In-Ga-Zn oxide (amorphous, 1:3:2 metal atomic ratio), Ga atom (with a share of the trapped electrons; neighbours O at 1.86, 1.97, 1.99 and 1.99 Å; nearest metal In at 2.78 Å; 1.85 Å from the defect) at an O vacancy (charge 0; the missing O was bonded to 2 In and 1 Ga; nearest metals In at 1.6 Å, Ga at 1.9 Å, In at 2.0 Å, Ga at 3.2 Å and Ga at 3.2 Å) | LAK on r2SCAN geometries (remark: such values missed their lab check; a learned potential made the glass; the sign means little, as η is near 1) | ⁷¹Ga QCC (C_Q): 5.7 MHz | electric field gradient asymmetry parameter: 0.76
amorphous Ga₂O₃, Ga atom (bonded to 5 O; 3.19 Å from the defect) at interstitial H (charge -1; as H on metal; nearest metals Ga at 1.6 Å, Ga at 2.8 Å, Ga at 2.9 Å, Ga at 3.0 Å and Ga at 3.2 Å) | HSE06 on r2SCAN geometries (remark: such values missed their lab check; a learned potential made the glass; usually not the lowest form at this charge) | ⁷¹Ga QCC (C_Q): -11.7 MHz
amorphous InGaZnO4 of low density (5.53 g/cm³), Ga atom (bonded to 5 O; 3.76 Å from the defect) at an O vacancy holding one H (charge +1; as H on metal; the missing O was bonded to 1 Ga and 3 Zn; nearest metals Ga at 1.9 Å, Zn at 2.1 Å, Zn at 2.7 Å, Zn at 3.3 Å and Zn at 3.4 Å) | DFT (r2SCAN) (remark: such values missed their lab check; a learned potential made the glass) | ⁷¹Ga QCC (C_Q): -11.0 MHz | electric field gradient asymmetry parameter: 0.38
amorphous gallium-zinc oxide (1:2 Ga:Zn), Ga atom (bonded to 4 O at 1.83 to 1.86 Å), defect-free, melt-quenched sample 1 | r2SCAN with semicore states (remark: such values missed their lab check; a learned potential made the glass) | ⁷¹Ga QCC (C_Q): 6.6 MHz
In-Ga-Zn oxide (amorphous, 1:3:6 metal atomic ratio), Ga atom (bonded to 4 O; to 5 O without the defect; 2.27 Å from the defect) at an O vacancy (charge +2; the missing O was bonded to 1 Ga and 3 Zn; nearest metals Zn at 2.1 Å, Ga at 2.3 Å, Zn at 2.5 Å, Zn at 2.6 Å and Zn at 3.1 Å) | DFT (r2SCAN) (remark: such values missed their lab check; a learned potential made the glass; includes a lasting rearrangement of the glass) | ⁷¹Ga QCC (C_Q): 13.1 MHz | electric field gradient asymmetry parameter: 0.80
In-Ga-Zn oxide (amorphous, 2:2:1 metal atomic ratio), Ga atom (bonded to 5 O; 2.47 Å from the defect) at interstitial H (charge +1; as a hydroxyl; nearest metals Ga at 2.4 Å, In at 2.5 Å, Ga at 2.5 Å, Zn at 2.6 Å and Ga at 2.9 Å) | DFT (r2SCAN) (remark: such values missed their lab check; a learned potential made the glass) | ⁷¹Ga QCC (C_Q): 16.8 MHz | electric field gradient asymmetry parameter: 0.53
In-Ga-Zn oxide (amorphous, 1:4:1 metal atomic ratio), Ga atom (bonded to 4 O; 3.77 Å from the defect) (the lower in coupling of 2 such) at an O vacancy holding one H (charge -1; as H on metal; the missing O was bonded to 1 In and 2 Ga; nearest metals Ga at 1.4 Å, In at 1.9 Å, Ga at 2.1 Å, In at 3.4 Å and Ga at 3.5 Å) | HSE06 on r2SCAN geometries (remark: such values missed their lab check; a learned potential made the glass; metals trap two of the electrons, and in HSE06 such forms are almost never as stable as charge +1) | ⁷¹Ga QCC (C_Q): 26.5 MHz
amorphous indium-gallium oxide (1:1 In:Ga), Ga atom (with a share of the trapped electrons; neighbours O at 1.82, 1.86 and 1.90 Å; nearest metal In at 2.60 Å; 4.5 Å from the defect) at interstitial H (charge -1; as a hydroxyl; nearest metals Ga at 2.5 Å, In at 2.6 Å, In at 2.8 Å, In at 2.9 Å and In at 3.0 Å) | HSE06 on r2SCAN geometries (remark: such values missed their lab check; a learned potential made the glass; metals trap two of the electrons, and in HSE06 such forms are almost never as stable as charge +1; includes a lasting rearrangement of the glass) | ⁷¹Ga QCC (C_Q): 12.4 MHz | electric field gradient asymmetry parameter: 0.49